Calculated properties

| crystal | space group | case | functional | result |
|---|---|---|---|---|
| Nb | No. 229 | O interstitial at the 1/2⟨111⟩ 71° mixed dislocation, b = 1/2⟨111⟩, ξ ∥ ⟨111⟩, (110) glide plane, defect repeated periodically every 8.5 Å along the line | DFT (PBEsol) | distance between O and its closest neighboring atom at the core 2.11 Å; Löwdin Q(O), core site -0.54 e; separation between the most favourable binding site and the centre of the dislocation core 2.7 Å; excess Voronoi volume of the lowest-energy site, evaluated in the undecorated dislocation core 3.0 % |
| SiC | No. 216 | O substituting for C at an undissociated screw dislocation, Burgers vector 1/2⟨110⟩, line along ⟨110⟩, core structure: glide set, reconstructed with a double period, one defect per 12.3 Å of line | DFT (r2SCAN) | O nearest-neighbour distance at the dislocation core (q = +2) 1.75 Å; net atomic charge of O at the dislocation core from Löwdin population analysis, charge state +2 -0.72 e; core-centre distance of the minimum-energy site, charge +2 0.6 Å; excess Voronoi cell volume in the defect-free core at its preferred segregation site (charge state +2) -5.6 % |
| GaN | No. 186 | interstitial O at the ⟨a+c⟩ mixed TD, Burgers vector b = 1/3⟨11-23⟩, ξ ∥ [0001], glide plane (11̄00), most stable core structure found, defect spacing of 10.4 Å along the dislocation line | DFT (r2SCAN) | O nearest-neighbour distance at the dislocation core (q = +1) 1.87 Å; net atomic charge of O at the dislocation core from Löwdin population analysis, charge state +1 -0.70 e; core-centre distance of the minimum-energy site, charge +1 0.9 Å; excess Voronoi cell volume in the defect-free core at its preferred segregation site (charge state +1) 2.8 % |